r²SCAN predicts that the bcc W Σ5 (310)[001] symmetrical tilt grain boundary containing Mg (W-site substitution, solute areal density 1.26 nm⁻²) has a shortest magnesium-tungsten distance of 2.61 Å, a Bader charge on the magnesium solute of 1.56 e and a normal expansion relative to the clean grain boundary of 0.01 Å.

LC-ωPBE-D3(BJ)/SMD//B3LYP-D4 predicts that HF-induced Si–O bond scission in Si(CH3)(OH)2–OSiH3 (low-k OSG cluster model) in water (no further explicit solvent waters, etchant at 1 M, associative pathway) (remark: this method missed its lab check) has an activation free energy at 25 °C (largest rise from the reactants or any earlier minimum) of 98.8 kJ mol⁻¹ and a log10(k_Eyring/s⁻¹) per bond at 25 °C with 1 mol/L etchant of -4.5.

r2SCAN+rVV10 on rev-vdW-DF2 geometries gives an ordered monolayer of the phosphonic acid C18H39O3P (R-PO(OH)2 → RPO3H* + ½ H2, R = octadecyl) on unmodified palladium (111) (grafting density 5.09 molecules/nm², 1 per simulation cell) (remark: not checked against measurements; r2SCAN+rVV10's magnetism here may be an artefact) a ΔE_rxn per molecule (vs uncoated surface + gas, negative if favourable) of -2.49 eV and a work function of the bare surface of 5.34 eV.

r²SCAN gives O on N's site next to interstitial H in wurtzite GaN [P63mc] (net spin 1 μB at charge +1 and 0 μB at charge 0, in a metastable form at charge 0) (remark: one charge is never the lowest (negative U); the pair isn't bound at some charges; one charge would lose its carrier to a band; this method missed its lab check) a (1+/0) thermodynamic transition level above the valence band edge of 2.43 eV and a (1+/0) thermodynamic transition level below the conduction band edge of -0.07 eV.

r2SCAN+rVV10 gives a 6-atom Fe cluster on α-cristobalite SiO2(101) with 4.9 F per nm² (lowest form found, unreacted with the surface) (remark: this method missed its lab check; rests on an intact structure that is metastable against reacting with the surface) an energy required to detach a single atom from the cluster onto the bare surface as an isolated adatom of 3.56 eV, a binding energy relative to separate adsorbed clusters of 4 and 2 atoms (positive if bound) of 4.46 eV and a binding energy relative to separate adsorbed clusters of 3 and 3 atoms (positive if bound) of 5.11 eV.

rev-vdW-DF2 on r2SCAN+rVV10 geometries predicts that one Pb atom on a free-standing trigonal-prismatic (1H) WS2 monolayer missing two adjacent S atoms from its upper face (remark: the same calculation in r2SCAN+rVV10 missed its lab check) has an E_b at the lowest-energy site, relative to the free atom (positive = bound) of 2.93 eV, a transition-state energy for penetration relative to the free atom of 3.93 eV, an energy of the lowest-energy site referenced to the adatom on the pristine sheet of -1.93 eV and a ΔE_TS for passing through the sheet (ref. adatom on pristine sheet) of 4.92 eV.

RPBE on rescaled r2SCAN geometries predicts that chlorine at an interstitial site in NbC [Fm-3m, cubic] (competing low-energy geometry, Cl_C plus the kicked-out C in an off-lattice position, Cl coordination: 6 Nb + 7 C, d(Cl–nearest ideal C site) = 0.12 Å) (remark: not checked against measurements; the small cell strains the interstitial, raising its energy) has a relative energy E_rel with respect to the site most favoured by r2SCAN (Cl with 6 Nb and 6 C neighbours, host C pushed off its lattice site, no zero-point correction) of 0.24 eV.

RPBE predicts that Sb substituting for Si at the (103)[010] symmetric tilt grain boundary in C11b MoSi2 (one solute atom per 0.99 nm²) (remark: not checked against measurements) has a solute-induced change in the work of separation per solute atom in the Rice-Wang model, solute staying where cleavage leaves it (negative = embrittling) of -2.12 eV.